{"formula": "reaction RuCp2* → Ru(cyclo[CCHCHCHCH])(Cp)* + H* on Ru(10-15) precovered with 1.8 (Cp) per nm²", "case": "in-plane cell area 1.69 nm²", "xc": "RPBE//rev-vdW-DF2", "remark": "an adsorbate's ring lies on the surface, and has nearly left its metal; the reactant is unbound in this method, so this means little", "intrinsic activation energy of the surface step, from the adsorbed reactant [eV]": 0.39}
{"formula": "reaction MoHCp2* → MoH(Cp)* + (Cp)* on Mo(111)", "xc": "rev-vdW-DF2", "remark": "this method missed its lab check; an adsorbate's ring lies on the surface, and has nearly left its metal", "intrinsic activation energy of the surface step, from the adsorbed reactant [eV]": 0.34}
{"formula": "reaction Ru(C6H6)(chd)* → Ru(chd)* + C6H6* on Al-terminated RuAl(100) precovered with 1.9 CH3CH(CH2)CH3 per nm²", "case": "1.61 nm² cell, chd: 1,3-cyclohexadiene", "xc": "r²SCAN+rVV10//rev-vdW-DF2", "remark": "the same calculation in rev-vdW-DF2 missed its lab check on clean surfaces' barriers; only an estimate, as no saddle converged", "intrinsic activation energy of the surface step, from the adsorbed reactant [eV]": 1.41, "apparent activation energy relative to the gas-phase reactant [eV]": 0.74}
{"formula": "reaction Hf(MeCp)2(CH3)* → Hf(MeCp)2* + CH3* on Si-terminated HfSi(210) (axes b < c < a)", "xc": "RPBE//rev-vdW-DF2", "intrinsic activation energy of the surface step, from the adsorbed reactant [eV]": 0.97}
{"formula": "reaction Rh(acac)(cod)* → Rh(cod)* + acac* on Rh(111) precovered with 10.2 Si per nm²", "case": "1.57 nm² cell, acac: acetylacetonate, cod: 1,5-cyclooctadiene", "xc": "r²SCAN+rVV10//rev-vdW-DF2", "remark": "the same calculation in rev-vdW-DF2 missed its lab check on clean surfaces' barriers; a bond is so stretched that an adsorbate may be little more than its pieces; an adsorbed state may be short-lived; only an estimate, as no saddle converged; the slab's lower magnetic state isn't used", "intrinsic activation energy of the surface step, from the adsorbed reactant [eV]": 0.31}
{"formula": "the reaction Ni(CH2CHCH2)(Cp)* → Ni(cyclo[CCHCHCHCH])(CH2CHCH2)* + H* on Ni/Si-terminated NiSi(111) precovered with 1.9 (Cp) per nm²", "case": "1.54 nm² cell", "xc": "RPBE//rev-vdW-DF2", "intrinsic activation energy of the surface step, from the adsorbed reactant [eV]": 1.36, "apparent activation energy relative to the gas-phase reactant [eV]": 1.14}
{"formula": "the reaction CHCHC* → CHC* + CH* on Ir(100)", "xc": "r²SCAN+rVV10//rev-vdW-DF2", "remark": "the same calculation in rev-vdW-DF2 missed its lab check", "intrinsic activation energy of the surface step, from the adsorbed reactant [eV]": 0.97}
{"formula": "reaction Ni(tmeda)Cl2* → Ni(tmeda)Cl* + Cl* on Al/Ni-terminated NiAl(110) precovered with 21.9 Ni per nm²", "case": "1.64 nm² cell, tmeda: tetramethylethylenediamine", "xc": "r²SCAN+rVV10//rev-vdW-DF2", "remark": "the same calculation in rev-vdW-DF2 missed its lab check on clean surfaces' barriers; may include the slab's own magnetism; the program warned about an electronic state; an adsorbed state may be short-lived; may be bound too weakly, as this method favours another spin; further bonds break past the saddle", "intrinsic activation energy of the surface step, from the adsorbed reactant [eV]": 0.05}